DFT results

Al_Ta substitution in the TaN(001)/amorphous SiO2/TaN(001) sandwich containing 4.0 extra O per nm², 2.1 Å from the electrode's outer plane at interface 1, at a site bonded to 5 N + 1 O, 8.0×10¹³ per cm² by LAK (remark: one site in one model; the defect moves or rebonds away from this site; includes another atom's leaving its site; another form of the defect shifts it differently; only its sign was checked against measurements) → electron Schottky barrier shift (positive if the effective work function rises) -1.30 eV
H_O in an amorphous-ZrO2 stack between TiN(001) electrodes carrying 5.2×10¹⁴ additional O per cm², 1.9 Å from the electrode's outer plane at interface 1, at a site bonded to 1 Ti + 2 Zr, 8.6×10¹³ per cm² by LAK (remark: one site in one model; includes a wider rearrangement of the stack; only its sign was checked against measurements) → electron Schottky barrier shift (positive if the effective work function rises) -0.15 eV
La on Ta's site in a stack of amorphous Ta2O5 between TiN(001) electrodes with 5.2 more O per nm², 2.9 Å from the electrode's outer plane at interface 1, at a site bonded to 1 N + 6 O, 8.6×10¹³ per cm² by r²SCAN (remark: one site in one model; includes a wider rearrangement of the stack; another form of the defect shifts it differently; only its sign was checked against measurements) → electron Schottky barrier shift (positive if the effective work function rises) 0.03 eV
interstitial chlorine in a stack of amorphous HfO2 sandwiched between Ru(0001) electrodes, 1.8 Å from the electrode's outer plane at interface 1, 10.5×10¹³ per cm² by HSE06 (remark: one site in one model; run without spin; only its sign was checked against measurements) → electron Schottky barrier shift (positive if the effective work function rises) 0.05 eV